Simulation summary

At the r2SCAN level, Ba3Pd2Ag7 in R-3m shows a colour CIELAB (L*) of 77, a colour CIELAB (a*) of 1, a colour CIELAB (b*) of 5 and a colour CIELAB (C*) of 5. According to r2SCAN, Zr8ZnC4 in I4/m has a colour CIELAB (L*) of 70, a colour CIELAB (a*) of 2, a colour CIELAB (b*) of 1 and a colour CIELAB (C*) of 3. According to r2SCAN, Cu<sub>4</sub>Ni<sub>2</sub>Y<sub>3</sub> in No. 12 has a colour CIELAB (L*) of 80, a colour CIELAB (a*) of 0.00, a colour CIELAB (b*) of -1 and a colour CIELAB (C*) of 1. According to r2SCAN, Ca3IrIn3Ge2 in P-62m has a colour CIELAB (L*) of 77, a colour CIELAB (a*) of -4, a colour CIELAB (b*) of 2 and a colour CIELAB (C*) of 4. At the r2SCAN level, Au<sub>6</sub>CaSr<sub>5</sub> in No. 71 shows a colour CIELAB (L*) of 71, a colour CIELAB (a*) of 12, a colour CIELAB (b*) of 26 and a colour CIELAB (C*) of 29. At the r2SCAN level, InIr<sub>4</sub>Sb<sub>12</sub> in No. 204 shows a colour CIELAB (L*) of 78, a colour CIELAB (a*) of -4, a colour CIELAB (b*) of 0.00 and a colour CIELAB (C*) of 4. According to r2SCAN, CuGa<sub>5</sub>Rh<sub>4</sub> in No. 123 has a colour CIELAB (L*) of 78, a colour CIELAB (a*) of -3, a colour CIELAB (b*) of 5 and a colour CIELAB (C*) of 6. At the r2SCAN level, HfMo<sub>6</sub>Ta<sub>5</sub> in No. 71 shows a colour CIELAB (L*) of 76, a colour CIELAB (a*) of 1, a colour CIELAB (b*) of 2 and a colour CIELAB (C*) of 3. According to r2SCAN+rVV10, BiLa<sub>4</sub>Sb<sub>2</sub>Se in No. 10 has a colour CIELAB (L*) of 66, a colour CIELAB (a*) of 0.00, a colour CIELAB (b*) of -1 and a colour CIELAB (C*) of 1. At the r2SCAN level, TaNb2Sb in P42/mmc shows a colour CIELAB (L*) of 80, a colour CIELAB (a*) of -2, a colour CIELAB (b*) of -1 and a colour CIELAB (C*) of 2. According to r2SCAN, GaIrRhZr in No. 119 has a colour CIELAB (L*) of 75, a colour CIELAB (a*) of -1, a colour CIELAB (b*) of -1 and a colour CIELAB (C*) of 1. According to r2SCAN, Pt<sub>2</sub>RuSc<sub>3</sub> in No. 164 has a colour CIELAB (L*) of 69, a colour CIELAB (a*) of 9, a colour CIELAB (b*) of 4 and a colour CIELAB (C*) of 10. According to r2SCAN, Ca2Pd6P in R-3m has a colour CIELAB (L*) of 72, a colour CIELAB (a*) of -1, a colour CIELAB (b*) of 0.00 and a colour CIELAB (C*) of 1. At the r2SCAN+rVV10 level, AgBiCa in No. 189 shows a colour CIELAB (L*) of 77, a colour CIELAB (a*) of -4, a colour CIELAB (b*) of 1 and a colour CIELAB (C*) of 4. At the r2SCAN level, CoLaNiP<sub>2</sub> in No. 119 shows a colour CIELAB (L*) of 73, a colour CIELAB (a*) of 5, a colour CIELAB (b*) of 4 and a colour CIELAB (C*) of 6. According to r2SCAN, GeIr<sub>4</sub>TiZn<sub>2</sub> in No. 123 has a colour CIELAB (L*) of 76, a colour CIELAB (a*) of -2, a colour CIELAB (b*) of -4 and a colour CIELAB (C*) of 5.